GLLB-SC run on Cd6SSe4Te (space group C222, No. 21) finished: electron effective mass = 0.10 electron masses